- ordered Hf0.75Ti0.25Se2 (R-3m), free-standing 2D crystal, 2-layer slab: HSEsol calculated band gap 0.72 eV
- Au4Cu5Zn, (100) slab, ~13 Å thick, indexed on the ordered crystal's axes, outermost Au replaced by Ag: HSE calculated band gap 0.00 eV